Computed values

When Ba2PdCuAl6 [R-3m] is calculated with LDA, the density of states within about 0.4 eV of the Fermi level is 0.316 states/eV per atom. We ran LDA on the hafnium cobalt nickel silicide Hf₂CoNiSi₂ [R3m, rhombohedral] and found that its density of states within about 0.4 eV of the Fermi level is 1.061 states/eV per atom, its spin polarisation near the Fermi level is -0.57 % and its largest spin moment on one atom is 0.021 μB. When Cu substituting for Ir in Mo3Ir [Pm-3n] (1 in 8) is calculated with HSEsol, the density of states within about 0.4 eV of the Fermi level is 0.784 states/eV per atom. When FeCoPd2As2 [P-4m2] is calculated with OFR2 (remark: doubtful), the density of states within about 0.4 eV of the Fermi level is 0.606 states/eV per atom, the spin polarisation near the Fermi level is -40.17 % and the largest spin moment on one atom is 1.652 μB. When K₂RuOsO₂Cl₈ [P1̄, triclinic] is calculated with OFR2, the density of states within about 0.4 eV of the Fermi level is 0.491 states/eV per atom, the spin polarisation near the Fermi level is -42.26 % and the largest spin moment on one atom is 1.170 μB. When a N dopant on an O site in NiTeO [P4/nmm, tetragonal] (25% N-doped) is calculated with r²SCAN+SOC, the density of states within about 0.4 eV of the Fermi level is 0.654 states/eV per atom. We ran r2SCAN on the Sr-Au-In compound Sr₂AuIn₃ [Cm, monoclinic] and found that its density of states within about 0.4 eV of the Fermi level is 0.437 states/eV per atom. When a P dopant on a Se site (site 3 of 3) in TiMo₃S₅Se₃ [P3m1, trigonal] (on 1 of 9 sublattice sites) is calculated with GFN1-xTB (tight binding) (remark: doubtful: it relaxed to a cell whose proportions differ from the given one's by over 8%), the density of states within about 0.4 eV of the Fermi level is 0.436 states/eV per atom. We ran optB88-vdW on a neutral Ir vacancy (12-fold site) in YIr6Ge3Si [P-6m2] (33-atom cell) and found that its density of states within about 0.4 eV of the Fermi level is 0.375 states/eV per atom. When a neutral Ru vacancy defect (12-fold site) in hafnium ruthenium germanide Hf₄Ru₇Ge₆ [Im3̄m, cubic] (calculated in a cell of 34 atoms) is calculated with r2SCAN, the density of states within about 0.4 eV of the Fermi level is 0.516 states/eV per atom. When the Ba-Pt compound Ba₈Pt₅ [Amm2, orthorhombic] is calculated with r²SCAN+SOC, the density of states within about 0.4 eV of the Fermi level is 0.604 states/eV per atom. When hcp Ru [P63/mmc] is calculated with AM05, the density of states within about 0.4 eV of the Fermi level is 0.789 states/eV per atom. We ran optB88-vdW on a Sn dopant on an As site in strontium iron rhodium arsenide SrFeRhAs₂ [I4̄m2, tetragonal] (25% Sn-doped) and found that its density of states within about 0.4 eV of the Fermi level is 0.674 states/eV per atom. When a Sn dopant on a Bi site in palladium bismuth oxide Pd₂BiO₄ [P1̄, triclinic] (on 1 of 4 sublattice sites) is calculated with r2SCAN, the density of states within about 0.4 eV of the Fermi level is 0.198 states/eV per atom. We ran PBEsol on Ir2InO6 [P-31m] and found that its density of states within about 0.4 eV of the Fermi level is 0.731 states/eV per atom, its spin polarisation near the Fermi level is -1.84 % and its largest spin moment on one atom is 0.222 μB. When Li substituting for Ge in A15 V3Ge [Pm-3n] (1 in 8) is calculated with r2SCAN, the density of states within about 0.4 eV of the Fermi level is 1.215 states/eV per atom.